Simulation summary

compound; symmetry; theory; formation energy per atom [eV atom⁻¹]
orthorhombic MgGeN2; Pna21; PET-MAD-S 1.6 (machine-learned potential); -0.77